Relaxed structures from a DFT study of these cases:
- W on Ga's site with added H near the interface of amorphous Al2O3 on β-Ga2O3(-201)
- W on Ga's site near the interface of amorphous Al2O3 on β-Ga2O3(-201)

They can include metastable forms and reference structures, such as a clean host or a free molecule. Learned potentials proposed many of the starting structures, and made any amorphous part.

A periodic cell (Al48Ga59HO162W, net moment 2 μB), relaxed in HSE06:
271
Lattice="10.5862 0 0 0.3246 10.5813 0 0 0 25.3893" pbc="T T T"
Al 0.459 9.94 0.013
Ga 5.968 8.689 0.104
Ga 3.672 6.661 0.209
Ga 9.87 2.256 0.343
Ga 7.826 0.149 0.409
Ga 1.682 4.24 0.422
O 3.369 4.858 0.804
O 5.444 6.949 0.755
O 7.611 9.073 1.002
O 0.981 2.674 1.062
O 6.206 4.023 1.145
O 0.397 5.519 1.062
O 4.76 9.956 1.087
O 9.586 0.468 1.16
O 6.65 1.442 1.248
O 3.879 1.91 1.224
O 8.39 6.133 1.159
O 2.608 7.696 1.278
O 10.483 8.493 1.307
O 1.841 10.426 1.301
O 8.811 3.386 1.408
Ga 6.448 5.895 1.995
Ga 4.34 3.767 2.066
Ga 3.215 9.28 2.147
Ga 2.067 1.6 2.209
Ga 1.037 7.196 2.238
Ga 8.685 8.033 2.175
Ga 5.062 0.799 2.408
Ga 7.264 2.904 2.471
Ga 9.368 4.948 2.471
Ga 10.834 10.11 2.611
O 2.756 3.212 3.138
O 4.931 5.333 3.085
O 7.115 7.365 3.131
O 3.303 0.387 3.273
O 5.492 2.538 3.312
O 9.892 6.715 3.256
O 0.601 1.085 3.448
O 7.661 4.637 3.357
O 2.079 6.045 3.419
O 4.287 8.192 3.41
O 1.478 8.838 3.401
O 9.25 9.455 3.439
O 6.48 10.235 3.441
O 8.316 1.775 3.601
O 10.514 3.93 3.561
Ga 1.654 4.369 4.022
Ga 3.791 6.498 3.961
Ga 5.987 8.542 3.997
Ga 7.785 0.108 4.144
Ga 10.005 2.266 4.15
Ga 3.192 0.514 5.133
Ga 9.758 6.874 5.125
Ga 5.34 2.679 5.177
Ga 7.557 4.764 5.203
Ga 1.379 8.956 5.238
O 4.979 0.875 5.54
O 7.045 3.088 5.749
O 9.266 5.201 5.72
O 0.85 7.28 5.733
O 3.061 9.436 5.741
O 4.298 4.087 5.769
O 1.921 1.623 5.892
O 1.506 4.499 5.89
O 3.67 6.671 5.869
O 5.88 8.709 5.886
O 7.698 0.251 5.989
O 9.843 2.393 5.999
O 6.459 5.995 5.957
O 8.626 8.048 5.957
O 10.774 10.133 5.995
H 3.895 2.146 6.492
W 2.769 3.212 6.949
Ga 4.908 5.456 6.945
Ga 1.91 6.26 6.944
Ga 4.097 8.365 6.926
Ga 6.259 10.478 6.926
Ga 0.455 1.087 7
Ga 8.087 2.03 6.997
Ga 10.271 4.134 6.979
Ga 7.079 7.507 6.966
Ga 9.227 9.572 6.993
O 4.708 9.919 7.935
O 9.302 0.775 8.013
O 6.51 1.453 7.963
O 0.925 2.873 7.991
O 8.722 3.569 8.011
O 3.145 5.047 7.981
O 0.362 5.646 7.984
O 5.291 7.148 7.985
O 2.529 7.786 7.963
O 7.458 9.236 7.992
O 1.547 0.05 8.237
O 5.891 4.307 8.213
O 8.096 6.418 8.227
O 10.271 8.508 8.232
O 3.684 2.196 8.521
Ga 3.241 0.453 8.831
Ga 5.429 2.635 8.846
Ga 7.574 4.76 8.809
Ga 9.792 6.829 8.798
Ga 1.377 8.951 8.788
Ga 9.204 0.905 9.875
Ga 0.798 3.035 9.866
Ga 2.993 5.155 9.87
Ga 5.181 7.251 9.858
Ga 7.352 9.365 9.86
O 0.316 1.35 10.413
O 4.685 5.582 10.435
O 6.871 7.685 10.424
O 9.043 9.803 10.418
O 2.466 3.505 10.464
O 8.041 2.102 10.643
O 10.219 4.231 10.633
O 4.017 8.437 10.631
O 1.26 9.081 10.647
O 6.188 10.57 10.623
O 3.116 0.602 10.682
O 5.323 2.778 10.703
O 7.479 4.887 10.677
O 1.836 6.341 10.669
O 9.68 6.978 10.664
Ga 1.358 0.273 11.653
Ga 6.489 1.521 11.674
Ga 3.534 2.412 11.683
Ga 8.671 3.653 11.664
Ga 5.707 4.525 11.73
Ga 0.265 5.758 11.69
Ga 7.898 6.626 11.713
Ga 2.46 7.87 11.677
Ga 10.091 8.729 11.671
Ga 4.65 9.975 11.658
O 10.702 10.287 12.629
O 4.737 1.169 12.734
O 1.985 1.811 12.65
O 4.129 3.96 12.677
O 6.327 6.07 12.702
O 8.529 8.173 12.659
O 2.874 9.592 12.691
O 9.718 2.577 12.837
O 6.945 3.299 12.756
O 9.123 5.414 12.776
O 0.686 7.534 12.794
O 5.691 8.905 12.849
O 7.526 0.439 12.851
O 1.294 4.684 12.872
O 3.469 6.839 12.957
Ga 9.222 0.902 13.359
Ga 0.821 3.003 13.4
Ga 7.376 9.344 13.427
Ga 2.965 5.149 13.467
Ga 5.165 7.265 13.475
Al 4.672 1.206 14.537
Al 2.795 9.724 14.456
Al 6.896 3.377 14.552
Al 9.146 5.493 14.601
Al 0.563 7.641 14.61
O 4.453 10.147 14.949
O 6.301 1.756 15.008
O 8.554 3.874 15.082
O 0.191 5.975 15.123
O 1.298 0.24 15.152
O 9.089 0.978 15.193
O 0.74 2.904 15.225
O 5.674 4.527 15.22
O 2.163 8.231 15.174
O 2.881 5.039 15.273
O 8.02 6.673 15.319
O 5.346 7.369 15.318
O 7.271 9.487 15.263
O 3.53 2.304 15.371
O 9.987 8.755 15.406
Al 6.443 6.067 15.926
Al 1.856 1.707 16.014
Al 7.312 0.673 16.121
Al 4.064 3.894 16.112
Al 9.649 2.731 16.218
Al 5.569 9.05 16.172
Al 10.501 10.354 16.179
Al 8.461 8.294 16.433
Al 1.368 5.158 16.456
Al 2.337 8.311 16.978
O 5.642 0.123 17.06
O 0.11 1.371 17.126
O 7.976 2.26 17.063
O 10.492 4.17 17.189
O 8.721 10.206 17.241
O 6.753 8.078 17.342
O 3.949 9.043 17.259
O 2.663 4.184 17.439
O 6.932 5.248 17.398
O 1.502 6.784 17.352
O 2.603 1.026 17.548
O 1.037 9.458 17.456
O 5.098 3.519 17.674
O 9.308 7.192 17.708
Al 4.092 0.133 17.914
Al 6.978 3.402 18.088
Al 1.076 0.425 18.287
Al 8.208 5.944 18.365
Al 3.818 4.118 18.734
Al 0.324 7.416 18.693
Al 7.791 0.533 18.822
Al 10.216 4.104 18.917
O 8.466 4.254 18.976
Al 6.629 8.268 19.115
O 6.625 1.912 19.164
O 10.695 5.744 19.558
O 2.107 7.907 19.619
O 4.365 0.441 19.661
O 4.173 5.564 19.668
O 7.48 6.803 19.723
O 4.924 8.34 19.71
O 7.547 9.628 19.706
O 9.139 0.683 19.893
O 0.458 2.872 19.859
O 10.304 8.583 19.921
O 1.161 0.174 19.955
O 3.482 2.937 20.002
Al 3.609 7.178 20.118
Al 5.214 2.064 20.274
Al 1.932 3.065 20.817
Al 1.231 9.105 20.841
Al 4.411 9.712 20.79
Al 10.522 1.272 20.903
Al 9.059 9.602 20.865
O 5.805 3.716 20.967
Al 5.027 5.297 21.341
Al 0.319 5.815 21.305
Al 7.984 6.492 21.396
O 1.66 4.656 21.663
O 9.234 5.232 21.836
O 4.09 6.861 21.799
O 2.913 9.423 21.759
O 8.648 8.026 21.918
O 10.598 10.237 21.915
O 5.404 1.471 21.968
O 1.562 1.823 21.951
O 0.902 7.314 21.997
O 6.404 6.238 22.072
O 5.538 9.32 22.078
O 9.489 2.206 22.237
O 8.143 10.537 22.321
Al 6.159 0.065 22.742
Al 5.603 3.131 22.757
O 4.285 4.406 22.762
Al 5.48 7.646 22.817
Al 8.884 3.73 22.9
Al 9.26 0.642 23.21
Al 2.644 4.759 23.16
O 7.186 3.693 23.487
Al 3.101 9.409 23.548
Al 1.73 1.718 23.673
Al 0.973 7.369 23.727
Al 8.623 8.298 23.664
O 6.914 7.971 23.974
O 3.049 0.53 24.091
O 2.051 3.408 24.137
O 2.19 6.131 24.206
O 9.86 7.042 24.235
O 4.263 8.159 24.176
O 1.524 8.948 24.254
O 0.234 1.025 24.352
O 5.267 2.413 24.399
O 9.741 4.15 24.407
O 9.417 9.726 24.393
O 6.193 10.498 24.494
O 8.258 1.67 24.672
Al 4.485 0.968 25.137
Al 6.813 2.872 25.141
Al 9.582 5.66 25.293

A periodic cell (Al48Ga59HO162W, charge -1, net moment 1 μB), relaxed in HSE06:
271
Lattice="10.5862 0 0 0.3246 10.5813 0 0 0 25.3893" pbc="T T T"
Al 0.461 9.933 0.013
Ga 5.968 8.687 0.101
Ga 3.675 6.654 0.211
Ga 9.871 2.248 0.342
Ga 7.827 0.148 0.405
Ga 1.685 4.233 0.427
O 5.449 6.944 0.739
O 3.376 4.85 0.786
O 0.984 2.662 1.047
O 0.405 5.514 1.046
O 7.617 9.068 0.983
O 6.21 4.021 1.132
O 8.394 6.129 1.144
O 4.762 9.955 1.07
O 9.586 0.465 1.15
O 6.653 1.443 1.229
O 3.882 1.905 1.214
O 2.607 7.696 1.262
O 10.488 8.494 1.292
O 1.84 10.423 1.29
O 8.809 3.386 1.388
Ga 6.451 5.893 1.989
Ga 4.343 3.764 2.062
Ga 3.215 9.276 2.144
Ga 2.068 1.596 2.206
Ga 1.041 7.195 2.236
Ga 8.687 8.031 2.17
Ga 5.061 0.797 2.407
Ga 7.266 2.903 2.466
Ga 9.37 4.948 2.467
Ga 10.836 10.108 2.609
O 2.754 3.212 3.118
O 4.932 5.331 3.07
O 7.115 7.364 3.114
O 9.896 6.715 3.243
O 3.303 0.382 3.262
O 5.494 2.536 3.3
O 7.663 4.636 3.345
O 0.602 1.084 3.438
O 2.085 6.04 3.407
O 4.29 8.187 3.395
O 1.481 8.835 3.391
O 9.25 9.455 3.426
O 6.484 10.23 3.424
O 10.519 3.925 3.546
O 8.32 1.771 3.586
Ga 1.659 4.366 4.026
Ga 3.796 6.494 3.964
Ga 5.989 8.537 3.997
Ga 7.785 0.106 4.143
Ga 10.007 2.265 4.151
Ga 3.193 0.512 5.129
Ga 9.755 6.876 5.12
Ga 5.339 2.679 5.172
Ga 7.557 4.765 5.197
Ga 1.377 8.954 5.234
O 4.98 0.874 5.526
O 7.046 3.087 5.741
O 9.268 5.199 5.712
O 0.85 7.277 5.727
O 3.061 9.433 5.734
O 4.288 4.086 5.755
O 1.927 1.627 5.885
O 1.504 4.496 5.891
O 6.455 5.997 5.948
O 3.669 6.671 5.869
O 5.877 8.712 5.885
O 7.696 0.254 5.987
O 9.844 2.391 5.998
O 8.622 8.052 5.951
O 10.773 10.136 5.987
H 3.91 2.145 6.522
Ga 4.905 5.455 6.938
Ga 1.907 6.261 6.947
Ga 4.094 8.367 6.929
Ga 6.255 10.48 6.926
Ga 0.457 1.088 6.995
Ga 8.084 2.032 6.999
W 2.771 3.212 6.952
Ga 10.27 4.136 6.981
Ga 7.076 7.508 6.963
Ga 9.226 9.574 6.991
O 4.704 9.925 7.937
O 9.301 0.776 8.014
O 6.503 1.455 7.964
O 0.928 2.872 7.994
O 8.721 3.569 8.014
O 3.144 5.045 7.984
O 0.361 5.646 7.99
O 5.29 7.148 7.986
O 2.528 7.787 7.967
O 7.456 9.239 7.993
O 1.54 0.055 8.242
O 5.885 4.311 8.215
O 8.091 6.422 8.231
O 10.266 8.512 8.238
O 3.667 2.209 8.545
Ga 3.236 0.457 8.835
Ga 5.422 2.639 8.848
Ga 7.57 4.761 8.811
Ga 9.789 6.83 8.802
Ga 1.375 8.952 8.792
Ga 9.202 0.906 9.873
Ga 0.797 3.037 9.865
Ga 2.989 5.155 9.87
Ga 5.179 7.251 9.856
Ga 7.349 9.366 9.858
O 0.311 1.355 10.428
O 4.68 5.585 10.45
O 6.866 7.689 10.441
O 9.038 9.807 10.434
O 2.457 3.511 10.489
O 10.218 4.229 10.646
O 4.016 8.435 10.644
O 6.188 10.569 10.636
O 3.112 0.605 10.693
O 8.041 2.1 10.657
O 5.319 2.78 10.713
O 7.474 4.889 10.687
O 1.835 6.34 10.683
O 9.675 6.98 10.675
O 1.257 9.084 10.657
Ga 1.355 0.273 11.658
Ga 6.486 1.521 11.675
Ga 3.532 2.412 11.688
Ga 8.668 3.653 11.666
Ga 5.704 4.526 11.734
Ga 0.263 5.757 11.692
Ga 7.896 6.627 11.717
Ga 2.458 7.871 11.68
Ga 10.089 8.73 11.676
Ga 4.647 9.974 11.659
O 10.702 10.285 12.646
O 4.735 1.17 12.745
O 1.986 1.807 12.671
O 4.131 3.957 12.696
O 6.328 6.067 12.721
O 8.53 8.17 12.677
O 2.872 9.592 12.702
O 6.943 3.299 12.767
O 9.121 5.414 12.789
O 0.684 7.535 12.805
O 7.518 0.445 12.869
O 9.711 2.583 12.855
O 1.286 4.689 12.89
O 5.683 8.91 12.867
O 3.464 6.843 12.973
Ga 9.219 0.903 13.359
Ga 0.82 3.004 13.402
Ga 7.373 9.345 13.426
Ga 2.963 5.149 13.469
Ga 5.162 7.265 13.478
Al 4.67 1.208 14.54
Al 2.793 9.725 14.46
Al 6.892 3.379 14.555
Al 9.143 5.493 14.605
Al 0.56 7.641 14.611
O 6.296 1.76 15.024
O 4.447 10.152 14.965
O 8.548 3.876 15.099
O 0.187 5.977 15.137
O 1.295 0.237 15.165
O 9.086 0.981 15.199
O 0.738 2.904 15.233
O 5.67 4.526 15.231
O 2.16 8.233 15.181
O 2.879 5.041 15.28
O 8.019 6.673 15.332
O 5.343 7.37 15.327
O 7.269 9.487 15.269
O 3.528 2.304 15.381
O 9.986 8.755 15.413
Al 6.44 6.067 15.929
Al 1.855 1.708 16.017
Al 7.314 0.669 16.12
Al 4.061 3.896 16.114
Al 9.648 2.728 16.22
Al 5.569 9.05 16.174
Al 10.501 10.354 16.18
Al 8.46 8.294 16.433
Al 1.365 5.158 16.456
Al 2.336 8.31 16.982
O 5.644 0.119 17.07
O 0.108 1.37 17.133
O 7.978 2.253 17.078
O 10.491 4.17 17.193
O 8.722 10.204 17.243
O 6.755 8.078 17.347
O 3.947 9.042 17.266
O 2.66 4.183 17.445
O 6.926 5.249 17.406
O 1.503 6.782 17.358
O 1.034 9.455 17.463
O 2.601 1.026 17.552
O 5.096 3.516 17.68
O 9.308 7.192 17.712
Al 4.09 0.132 17.914
Al 6.976 3.403 18.092
Al 1.074 0.423 18.289
Al 8.206 5.947 18.366
Al 3.817 4.118 18.736
Al 0.324 7.419 18.692
Al 7.795 0.54 18.817
Al 10.216 4.107 18.92
O 8.465 4.258 18.98
Al 6.632 8.274 19.116
O 6.625 1.913 19.169
O 10.698 5.747 19.558
O 2.109 7.91 19.619
O 4.363 0.444 19.66
O 4.173 5.567 19.665
O 7.48 6.808 19.724
O 4.925 8.343 19.706
O 7.55 9.634 19.704
O 9.145 0.686 19.884
O 0.459 2.875 19.859
O 10.304 8.585 19.919
O 1.165 0.174 19.956
O 3.48 2.939 20.005
Al 3.611 7.181 20.115
Al 5.211 2.066 20.272
Al 1.931 3.068 20.82
Al 1.231 9.104 20.843
Al 4.412 9.714 20.789
Al 10.524 1.273 20.903
Al 9.061 9.607 20.864
O 5.804 3.719 20.961
Al 5.027 5.299 21.339
Al 0.319 5.818 21.305
Al 7.985 6.497 21.396
O 1.661 4.659 21.662
O 9.234 5.234 21.828
O 4.094 6.864 21.793
O 2.916 9.424 21.756
O 8.649 8.03 21.917
O 10.599 10.238 21.91
O 5.403 1.472 21.962
O 1.563 1.823 21.95
O 0.903 7.319 21.992
O 6.405 6.239 22.069
O 5.549 9.32 22.065
O 9.491 2.207 22.227
O 8.146 10.547 22.307
Al 6.163 0.068 22.735
Al 5.604 3.131 22.755
O 4.285 4.406 22.755
Al 5.483 7.65 22.815
Al 8.884 3.728 22.894
Al 9.261 0.645 23.21
Al 2.646 4.758 23.162
O 7.188 3.691 23.477
Al 3.103 9.411 23.548
Al 1.732 1.718 23.674
Al 0.977 7.369 23.725
Al 8.626 8.292 23.667
O 6.916 7.97 23.966
O 3.053 0.532 24.083
O 2.054 3.407 24.132
O 2.196 6.136 24.192
O 9.864 7.038 24.226
O 4.268 8.167 24.163
O 1.525 8.95 24.243
O 0.235 1.022 24.342
O 5.271 2.41 24.391
O 9.746 4.152 24.389
O 9.421 9.723 24.381
O 6.198 10.498 24.481
O 8.263 1.665 24.655
Al 4.491 0.962 25.135
Al 6.817 2.868 25.141
Al 9.587 5.654 25.287
